{"formula": "Heusler InCu2Er", "xc": "DFT-r2SCAN", "Er d-projected density of states at the Fermi level [per eV per Er atom]": 0.65}